Within vdW-DF2, Se$_2$SnTe$_2$Zr in P3m1 (in the ZrTiSe$_2$Te$_2$ lattice) is found to have a density of states N(E) averaged over approximately E$_F$ ± 0.2 eV of 0.402 states/eV per atom.
Within MACE-MPA-0 (machine-learned potential), Au$_2$BaRh in R-3m is found to have a formation enthalpy of -0.3 eV/atom.